Computed values

Task: estimate the r²SCAN result for the (110) surface plane of MnPt₅ (space group C2/m) (half a plane of Mn termination above Pt).
Answer: E_vac − E_F 4.72 eV

Experiment gives SrRuO3 (perovskite, Pnma) a work function of 5.2 eV.
Q: What does r²SCAN give for the (210) surface plane of cubic perovskite SrRuO₃ (RuO (out of RuO₂) termination above SrO)?
A: The E_vac − E_F is 4.07 eV.

Task: estimate the r²SCAN result for the (10-11) surface of Sr2Rh3Ir (space group R-3m) (ending in Sr over Rh2Ir).
Answer: E_vac − E_F 1.70 eV

Task: estimate the r²SCAN result for the (100) surface plane of SrCu₃O₄ (space group P4/mmm) (half a plane of SrCu termination above 2 O).
Answer: E_vac − E_F 2.39 eV

Task: estimate the r²SCAN+rVV10 result for the (100) surface plane of BaAg₂VSe₃S (space group P1) (half a plane of Ba termination above Se).
Answer: E_vac − E_F 3.40 eV

Task: estimate the r²SCAN result for the (11-1) surface plane of Pd₅As (space group C2/m) (half a plane of Pd termination above Pd).
Answer: E_vac − E_F 4.70 eV

Task: estimate the r²SCAN result for the (110) surface plane of ZrMn₄Al₈ (space group I4/mmm) (2 Al termination above 2 Al and ZrMn₂).
Answer: E_vac − E_F 4.46 eV

Q: What does r²SCAN give for the (001) surface plane of Nb₄CoSi (space group P4/mcc) (CoSi termination above 4 Nb)?
A: The E_vac − E_F is 4.32 eV.

Task: estimate the r²SCAN result for the (103) surface plane of Sr₂PtGe (space group P2₁/m) (Sr₂PtGe termination above Sr₂PtGe).
Answer: E_vac − E_F 3.05 eV

Q: What does r²SCAN give for the (10-11) surface plane of Sc₄NiPt₂Zn (space group R-3m) (Zn termination above Sc)?
A: The E_vac − E_F is 3.67 eV.

Task: estimate the r²SCAN result for the (001) surface of Sr2MgAu4Al3 (space group P-4m2) (ending in Al over 2 Au).
Answer: E_vac − E_F 4.22 eV

Q: What does r²SCAN give for the (100) surface of Cu3SbS4 (space group Pmn21) (ending in CuSbS2 over Cu2S2)?
A: The E_vac − E_F is 5.31 eV.